First-principles data

Q: What does r2SCAN give for an O atom (bonded to 1 In, 1 Ga and 1 Zn; 3.14 Å from the defect) at an O vacancy (charge 0; the missing O was bonded to 3 In; nearest metals In at 1.9 Å, In at 2.0 Å, In at 2.1 Å, Zn at 2.9 Å and Ga at 3.4 Å) in a-InGaZnO4 (cooling rate 3 K/ps) (remark: such values missed their lab check; a learned potential made the glass)?
A: The electric quadrupole coupling constant C_Q of the O-17 nucleus is 4.00 MHz and the η (EFG) is 0.43.

Task: estimate the LAK on r²SCAN geometries result for an O atom (bonded to 2 In and 2 Zn; 2.92 Å from the defect) at interstitial H (charge -1; as a hydroxyl; nearest metals Zn at 2.4 Å, Zn at 2.4 Å, Zn at 2.5 Å, Ga at 2.8 Å and In at 3.0 Å) in amorphous phase of In-Ga-Zn-O with 1:1:2 cation stoichiometry (remark: such values missed their lab check; a learned potential made the glass; it may ionize in a larger cell; metals trap two of the electrons, and in HSE06 such forms are almost never as stable as charge +1).
Answer: electric quadrupole coupling constant C_Q of the O-17 nucleus 2.69 MHz

Task: estimate the LAK on r²SCAN geometries result for an O atom (bonded to 3 In; 3.17 Å from the defect) at an O vacancy (charge 0; the missing O was bonded to 3 In and 1 Ga; nearest metals Ga at 1.5 Å, In at 1.8 Å, In at 2.4 Å, In at 3.3 Å and Ga at 3.3 Å) in amorphous InGaO_x (In/Ga = 3/1) (remark: such values missed their lab check; a learned potential made the glass).
Answer: electric quadrupole coupling constant C_Q of the O-17 nucleus 5.03 MHz

Q: What does LAK on r²SCAN geometries give for an O atom (bonded to 1 In, 2 Ga and 1 Zn; 3.35 Å from the defect) at interstitial H (charge +1; as a hydroxyl; nearest metals In at 2.6 Å, Ga at 2.6 Å, In at 2.7 Å, Ga at 2.7 Å and Ga at 3.0 Å) in amorphous phase of In-Ga-Zn-O with 2:2:1 cation stoichiometry (remark: such values missed their lab check; a learned potential made the glass)?
A: The electric quadrupole coupling constant C_Q of the O-17 nucleus is 3.71 MHz.

Q: What does r²SCAN with semicore states give for an O atom (bonded to 3 Ga at 1.91 to 1.93 Å) in amorphous InGaO_x (In/Ga = 1/2) (defect-free, quenched sample 2) (remark: such values missed their lab check; a learned potential made the glass)?
A: The electric quadrupole coupling constant C_Q of the O-17 nucleus is 5.69 MHz.

Q: What does r²SCAN with semicore states give for an O atom (bonded to 1 In and 3 Zn at 1.93 to 2.26 Å) in amorphous In-Zn oxide (In:Zn = 1:3) (defect-free, quenched sample 1) (remark: such values missed their lab check; a learned potential made the glass)?
A: The electric quadrupole coupling constant C_Q of the O-17 nucleus is 3.15 MHz.

Task: estimate the r²SCAN with semicore states result for an O atom (bonded to 2 In and 2 Ga at 1.98 to 2.10 Å) in amorphous InGaO_x (In/Ga = 1/1) (defect-free, quenched sample 2) (remark: such values missed their lab check; a learned potential made the glass).
Answer: electric quadrupole coupling constant C_Q of the O-17 nucleus -1.78 MHz

Task: estimate the HSE06 on r²SCAN geometries result for an O atom (bonded to 4 Zn at 1.92 to 2.06 Å) in amorphous phase of In-Ga-Zn-O with 1:1:4 cation stoichiometry (defect-free, quenched sample 3) (remark: such values missed their lab check; a learned potential made the glass; the sign means little, as η is near 1).
Answer: electric quadrupole coupling constant C_Q of the O-17 nucleus 2.60 MHz

Q: What does LAK on r²SCAN geometries give for an O atom (bonded to 2 In and 2 Zn at 1.98 to 2.25 Å) in amorphous phase of In-Ga-Zn-O with 4:2:3 cation stoichiometry (defect-free, quenched sample 6) (remark: such values missed their lab check; a learned potential made the glass)?
A: The electric quadrupole coupling constant C_Q of the O-17 nucleus is 2.26 MHz.

Q: What does LAK on r²SCAN geometries give for an O atom (bonded to 3 In and 1 Zn; 3.47 Å from the defect) at interstitial H (charge +1; as a hydroxyl; nearest metals In at 2.6 Å, In at 2.8 Å, Ga at 2.8 Å, In at 2.9 Å and Ga at 3.1 Å) in amorphous phase of In-Ga-Zn-O with 2:1:1 cation stoichiometry (remark: such values missed their lab check; a learned potential made the glass)?
A: The electric quadrupole coupling constant C_Q of the O-17 nucleus is 3.19 MHz.